Task: estimate the transition-state theory on optB88-vdW//r2SCAN+rVV10 result for the reaction Ru(chd)(CO)3 → Ru(chd)(CO)2* + CO (Ru(chd)(CO)3 = tricarbonyl(1,3-cyclohexadiene)ruthenium) at a full inhibitor layer of (dimethylamino)trimethylsilane (bound by SiMe3(NMe2) + H* → SiC3H9* + C2H7N; 0.7 per nm²) on methylated amorphous SiO2 as a model for SiOCH, with 2.8 Si–CH3 nm⁻² and 1.4 OH nm⁻² (1.45 nm² surface unit cell, gas-phase pressure of 10 Pa) (remark: not checked against measurements; a product has no bond to the surface, and might desorb; one patch of a glass that a learned potential made; the slab may have a lower form; with estimated vibrations).
Answer: log₁₀ of the net reaction rate per surface site (s⁻¹) at 150 °C, side reactions ignored -12.6, log₁₀ of the net reaction rate per surface site (s⁻¹) at 250 °C, side reactions ignored -10.3 and log₁₀ of the net reaction rate per surface site (s⁻¹) at 350 °C, side reactions ignored -8.8

Q: What does RPBE ΔSCF on r2SCAN+rVV10 geometries give for a Ge atom (bonded to 4 H, and to 2 Si and 2 Ti of the surface) of intact adsorbed GeH4 on bare C54-TiSi2(001) (coverage 0.64 per nm²) (remark: its lab check passed, but had no case like this; the thin slab distorts; the surface is metastable, as it has a lower form; partly dissociated, with a bond stretched by over 18%; a 3p hole stands in for the 3d one; at best metastable, as a reacted form is lower)?
A: The Ge 3d5/2 core-level binding energy (CLBE, Fermi-level reference, aligned to one measured peak) is 29.93 eV.

Q: What does r2SCAN-D4//ωB97X-D3(BJ) give for the reaction TaCl3(NH2)(g) + e⁻ → TaCl2(NH2)⁺(g) + Cl(g) + 2e⁻ (remark: not checked against measurements)?
A: The thermodynamic threshold energy at 0 K is 11.34 eV.

Task: estimate the DFT (PBEsol) result for Hf0.5Zr0.5O2:Ti (Pca2₁, Ti on 9.38% of cation sites) (zero external stress, one Zr15Hf14Ti3O64 SQS supercell, one domain, index 1 for the long axis and 3 for the polar axis, pointing along P relative to fluorite) (remark: not checked against measurements).
Answer: piezoelectric charge constant d33 -3.8 pm/V, piezoelectric charge constant d31 -11.4 pm/V, piezoelectric charge constant d32 -3.2 pm/V, piezoelectric charge constant d15 -7.5 pm/V, piezoelectric charge constant d24 6.9 pm/V and piezoelectric strain coefficient d33,f of a laterally clamped film, along c -6.77 pm/V

Q: What does binary-encounter-Bethe (BEB) theory on Hartree-Fock orbitals with an ωB97M-V threshold give for gaseous CuI (name: copper monoiodide) (remark: not checked against measurements; its ionization threshold is unsure; Hartree-Fock's electronic state may differ from DFT's)?
A: The total ionization cross section at an incident electron energy of 10 eV is 0.611 Å², the total ionization cross section at an incident electron energy of 12 eV is 1.87 Å², the total ionization cross section at an incident electron energy of 15 eV is 3.47 Å², the total ionization cross section at an incident electron energy of 20 eV is 5.54 Å², the total ionization cross section at an incident electron energy of 30 eV is 7.80 Å² and the total ionization cross section at an incident electron energy of 50 eV is 9.14 Å².

Q: What does PBE0-D3(BJ) give for the gas-phase reaction Hf(NMe2)3(NC4H8) → Hf(NMe2)3 + NC4H8 (NC4H8: pyrrolidino) (remark: not checked against measurements)?
A: The ΔH_diss(298 K) of the bond is 368.8 kJ/mol and the ΔS_rxn at 298 K and 1 bar is 177 J/(mol K).

Q: What does ωB97M(2)//PBE0-D3(BJ) give for the gas-phase reaction Al(dmap)Cl2 → Al(CH3)Cl2 + CH3N(CH3)CH2CHO (dmap: 1-dimethylamino-2-propoxide) (remark: the same calculation in ωB97M-V missed its lab check on main-group barriers; the saddle lies below the separated products)?
A: The transition-state enthalpy relative to reactants at 298 K, one step is 291.5 kJ/mol.

Task: estimate the hybrid DFT (HSE06) result for polar orthorhombic (Pca21) HfO2 with La on 3.12% of the cation sites, Al on 3.12% of the cation sites and compensating vacancies on 1.56% of the O sites (stress-free, one quasi-random Hf30LaAlO63 cell) (remark: not checked against measurements).
Answer: arithmetic mean of the Voigt and Reuss bulk moduli 200 GPa and shear modulus (Voigt–Reuss–Hill average) 109 GPa

Task: estimate the harmonic transition-state theory on RPBE//rev-vdW-DF2 result for the elementary step TiCl* + H* → Ti* + HCl* on Al3Ti(110) with Al termination (remark: a lower minimum lies just before the saddle).
Answer: log10 of the forward rate constant in s⁻¹ at 200 °C, per site at unit coverages -9.2, log10 of the forward rate constant in s⁻¹ at 300 °C, per site at unit coverages -5.2 and log10 of the forward rate constant in s⁻¹ at 400 °C, per site at unit coverages -2.4

Task: estimate the rev-vdW-DF2 result for Ta(CH3)3Cl2* → Ta(CH3)3Cl* + Cl* on the Al-terminated Al3Ta(110) surface (remark: this method puts whole depositions too far uphill; an adsorbed state has a lower form, perhaps behind a barrier).
Answer: reaction energy with each species adsorbed separately -1.81 eV

Q: What does scalar-relativistic PBE0 give for an isolated pair of neutral He and Ne atoms (lowest electronic state found, relative to the separate atoms) (remark: the same calculation in r2SCAN missed its lab check on noble gases' repulsion below 80 eV)?
A: The interatomic potential at 0.6 Å is 43.56 eV, the interatomic potential at 0.7 Å is 31.43 eV, the interatomic potential at 0.8 Å is 22.28 eV, the interatomic potential at 0.9 Å is 15.28 eV, the interatomic potential at 1 Å is 10.23 eV and the interatomic potential at 1.1 Å is 6.763 eV.

Q: What does r2SCAN with spin–orbit coupling give for L21 AlHfNi2 (remark: not checked against measurements)?
A: The EPC constant λ is 0.704, the electron–phonon transport coupling parameter is 0.781 and the Allen-Dynes logarithmic average phonon frequency is 10.4 meV.

Q: What does DFT (r2SCAN) give for B migration by the interstitial mechanism in RhSi in Pnma (remark: not checked against measurements)?
A: The classical migration barrier in the [100] direction (no zero-point correction) is 0.89 eV and the ZPE-corrected diffusion barrier along [100] is 0.89 eV.

Q: What does hybrid DFT (HSE06) give for a vacancy of O in wurtzite ZnO in P63mc (net spin 1 μB at charge +1 and 0 μB at charge 0) (remark: one charge is never the lowest (negative U))?
A: The transition level ε(+/0) measured from the VBM is 1.38 eV and the donor ionization energy (+/0) is 1.17 eV.

Q: What does transition-state theory on r2SCAN+rVV10 give for the reaction Si-H* + SiMe3Cl → Si-SiMe3* + HCl (ligand exchange on a hydrogen-ended surface) on H-saturated Si(100)-(2×1) dimer surface, one H per dimer atom (periodic surface cell, 1.18 nm²) (remark: not checked against measurements)?
A: The common logarithm of the barrier-crossing frequency per free site, in s⁻¹, from the gas at 1 Torr and 100 °C is -20.1, the common logarithm of the barrier-crossing frequency per free site, in s⁻¹, from the gas at 1 Torr and 200 °C is -15.6, the common logarithm of the barrier-crossing frequency per free site, in s⁻¹, from the gas at 1 Torr and 300 °C is -12.7, the common logarithm of the barrier-crossing frequency per free site, in s⁻¹, from the gas at 1 Torr and 400 °C is -10.5, the log10 of the surface reaction rate constant in s⁻¹, starting from the adsorbed state, at 100 °C is -12.1 and the log10 of the surface reaction rate constant in s⁻¹, starting from the adsorbed state, at 200 °C is -7.0.

Task: estimate the r2SCAN with HSE06 band edges result for Cl incorporated on the O sublattice in monoclinic ZrO2 in P2_1/c (4e Wyckoff site, 3 Zr + 1 O neighbours, mean distance 2.21 Å, chemical potentials set to the elemental phases) (remark: not converged with the cell's size; not checked against measurements).
Answer: defect formation energy with E_F halfway between the VBM and CBM 3.30 eV and stable charge state q at midgap E_F 1 e

Q: What does PBE0-D3(BJ) on r2SCAN+rVV10 geometries give for the reaction Al-O + CH3OH → Al-OCH3 + H-O of one molecule with one Al-O bond in Al2O3 (amorphous) (single 2.08 Å bond picked for low TS energy, attacked Al 5-fold coordinated by O, leaving O 3-fold coordinated by Al with its other bonds at 88° and 125° to this one) (remark: barely checked against measurements; a learned potential made the glass; other bonds change too; probably about 0.2 eV too low, to judge by coupled cluster on molecules; the search is unsure in glasses with a metal; the attacked bond doesn't fully break; a higher saddle may lie on the way)?
A: The TS energy (relative to the isolated molecule and bare glass) is 1.03 eV.

Q: What does a collision-limit estimate on ωB97M-V//PBE0-D3(BJ) give for the gas-phase reaction Mo(OtBu)5 → Mo(OtBu)4 + OtBu (remark: not checked against measurements; a ground state's spin is unsure)?
A: The log10(k∞,max/s⁻¹) at 200 °C is -8.2, the log10(k∞,max/s⁻¹) at 300 °C is -3.3 and the log10(k∞,max/s⁻¹) at 400 °C is 0.2.

Q: What does PBE0-D3(BJ)//ωB97X-D3(BJ) give for the gas-phase reaction Si(CH3)3(OCH3) + Si(OH)3(Si(OH)3) → Si(CH3)3(Si(OH)3) + Si(OH)3(OCH3) (second reactant: a molecular model of an oxygen vacancy, which is an Si-Si bond; surface modeled: silica) (remark: not checked against measurements)?
A: The reaction enthalpy ΔH_r (298 K) is -16.4 kJ/mol.

Task: estimate the HSE06 (partly with r2SCAN force constants) + T-matrix and Boltzmann transport result for Al incorporated on the C sublattice in 4H-SiC in P6_3mc (polytype 4H, C h-site, defect charge +1, spin 2S = 2, no carrier-phonon scattering, orientational average) (remark: the same calculation in r2SCAN missed its lab check on dopants that give free carriers; the defect's scattering is probably a little low; leaves out scattering by the defect's spin or reorientation; rough, as it's largely extrapolated to long waves; from a small supercell, whose images affect the defect strongly).
Answer: phonon heat conductivity for 1 × 10²¹ defects per cubic centimeter at 300 K 63.5 W m⁻¹ K⁻¹

Q: What does DFT (PBEsol) give for a (001)-stacked superlattice of perovskite-structured SrTiO3 and SrZrO3 (1 and 1 cation planes in turn, stress-free, space group Pc, pseudocubic axes a ≤ b, single domain at 0 K and fixed strain) (remark: the same calculation in r2SCAN+rVV10 missed its lab check; the cell is polar, so this may be a frozen ferroelectric's response; omits the quantum motion that keeps real SrTiO3 non-polar)?
A: The average static dielectric constant is 49.7, the static dielectric constant along the stacking direction is 57.4, the static k-value in the a direction is 45.9, the zero-frequency dielectric constant for E ∥ b is 45.9 and the static relative permittivity along the c axis is 57.4.

Q: What does r2SCAN+rVV10 give for a full inhibitor layer of isopropanol (bound by iPrOH → C3H7O* + ½ H2) on pristine W(110) (1.48 nm² supercell, coverage of 4.0 molecules/nm²)?
A: The mean surface-adsorbate O-W bond length is 2.20 Å, the mean Q_Bader of a molecule's largest adsorbed fragment is -0.70 e and the Δμ per cell vs. the uninhibited surface (positive for positive end outward) is 1.78 e Å.

Task: estimate the hybrid DFT (HSE06) result for a near-interface dangling-bond defect on a Si atom bonded to three O atoms, in SiO2 on (001) silicon (model 4) (3.8 Å deep in amorphous SiO2 measured from interface 1, Fermi level at the VBM of Si, H2 molecules as reservoir) (remark: one site in one model; not checked against measurements).
Answer: formation energy in charge state +1, referenced to the H-passivated site 0.74 eV, formation energy in charge state 0, referenced to the H-passivated site 2.00 eV and formation energy in charge state -1, referenced to the H-passivated site 4.09 eV

Q: What does r2SCAN+rVV10//rev-vdW-DF2 give for Ru(C2H5)(ads) → Ru(ads) + C2H5(ads) on Ru(10-15) (remark: the same calculation in rev-vdW-DF2 missed its lab check)?
A: The reaction barrier measured from the adsorbed reactant is 0.58 eV.

Q: What does HISS give for substitutional N on the O site in amorphous In-Ga-O (In:Ga = 3:1) (on the site of a host O formerly bound to In (2.13 Å), In (2.21 Å), In (2.31 Å) and In (2.64 Å)) (remark: a learned potential made the glass; not checked against measurements, and a related check on crystals missed; one site in one model)?
A: The reaction energy ΔE for V_O (charge 0) + ½N2 → filled site (charge -1) with E_F at the conduction band minimum (negative if favourable) is 0.31 eV and the reaction energy ΔE for V_O (charge +2) + ½N2 → filled site (charge -1) with E_F at the conduction band minimum (negative if favourable) is 1.02 eV.

Q: What does ωB97M-V//ωB97X-D3(BJ) give for dissociative ionization of gaseous C2H5F by electron impact to give rearranged CH2FCH2⁺, neutral H and 2 outgoing electrons (parent molecule: fluoroethane)?
A: The thermodynamic threshold energy at 0 K is 11.94 eV.

Task: estimate the ωB97M-V/SMD//B3LYP-D4 result for the aqueous cleavage of the Si-O bond of Si(OH)-O at a bridgehead of the cage Si(OSiH2O)3SiH (a cluster model of SiO2) by water (3 further explicit waters, in pure water, associative path) (remark: this method missed its lab check).
Answer: gas-phase electronic contribution to the activation free energy at 25 °C 59.6 kJ/mol, continuum solvation contribution to ΔG‡ at 25 °C -23.9 kJ/mol, zero-point correction to the Gibbs free energy barrier at 25 °C 3.4 kJ/mol, thermal enthalpy contribution to the Gibbs free energy of activation at 25 °C -5.4 kJ/mol and −TΔS‡ at 25 °C 59.8 kJ/mol

Q: What does DFT (PBEsol) give for a (001)-stacked superlattice of perovskite-structured SrTiO3 and BaTiO3 (3 and 1 cation planes in turn, stress-free, space group Pc, pseudocubic axes a ≤ b) (remark: not checked against measurements; the cell is polar, so this may be a frozen ferroelectric's response; omits the quantum motion that keeps real SrTiO3 non-polar)?
A: The formal-charge ionic polarization is 16.4 μC/cm2.

Q: What does transition-state theory with Eckart tunneling on r2SCAN-D4//ωB97X-D3(BJ) give for the gas-phase reaction HF + Si(OH)3(Si(OH)3) → SiH(OH)3 + SiF(OH)3 (second reactant: a molecular model of an oxygen vacancy, which is an Si-Si bond; surface modeled: silica) (remark: not checked against measurements)?
A: The log10(k_∞/cm³ molecule⁻¹ s⁻¹) at 100 °C is -24.4, the log10(k_∞/cm³ molecule⁻¹ s⁻¹) at 200 °C is -22.2, the log10(k_∞/cm³ molecule⁻¹ s⁻¹) at 300 °C is -20.7 and the log10(k_∞/cm³ molecule⁻¹ s⁻¹) at 400 °C is -19.6.

Task: estimate the r2SCAN+rVV10 result for the tetragonal (P42/nmc) phase of ZrO2 doped with Gd on 6.25% of cation sites, with 1.56% of the O sites vacant for charge compensation (epitaxially strained to the (111) plane of the polar phase at +3% biaxial strain, in its own lowest-energy orientation, single Zr30Gd2O63 SQS) (remark: this method missed its lab check; the tetragonal cell is distorted, and is tetragonal only on average).
Answer: average low-frequency dielectric constant at constant strain 43.1, static relative permittivity perpendicular to the film plane, strain held fixed, 4-fold axis inclined about 55° to the normal 25.5, minimum principal value of the static relative permittivity tensor at fixed strain 20.9, intermediate principal component of the static permittivity tensor (clamped) 36.1 and largest principal static ε_r at constant strain 72.3

Q: What does harmonic transition-state theory on RPBE//rev-vdW-DF2 give for the reaction CH2CHCH2O* + O* → CHCHCH2O* + OH* on Co(0001)?
A: The log10 of the forward rate constant in s⁻¹ at 200 °C, per site at unit coverages is 1.3, the log10 of the forward rate constant in s⁻¹ at 300 °C, per site at unit coverages is 3.4, the log10 of the forward rate constant in s⁻¹ at 400 °C, per site at unit coverages is 4.9 and the log10 of the reverse rate constant in s⁻¹ at 300 °C, per site at unit coverages is 6.3.

Q: What does RPBE//rev-vdW-DF2 give for the reaction NbI5* + SiI3* → NbI4* + SiI4* on Si-terminated NbSi2(10-12) (remark: close to its periodic image, so may depend on the cell's size; further bonds break past the saddle)?
A: The barrier height from the separately adsorbed reactants is 0.88 eV.